DFT results

BeZn$_3$S$_2$Se$_2$ (Cmm2), +0.5% biaxial strain parallel to (001)
functional: r²SCAN
static dielectric constant ε$_0$: 9

BaPdAu$_2$ (R$\bar{3}$m)
functional: r²SCAN
mean density of states in a window of roughly ±0.2 eV centred on E$_F$: 0.509 states/eV per atom
average Fermi velocity: 5.868 10⁵ m/s
Drude ħω_p (rms average over x, y and z): 5.179 eV
ħω_p,ab: 6.063 eV
intraband plasma energy for polarisation parallel to the c axis: 2.632 eV
orientation-averaged ρλ product: 13.96 10⁻¹⁶ Ω m²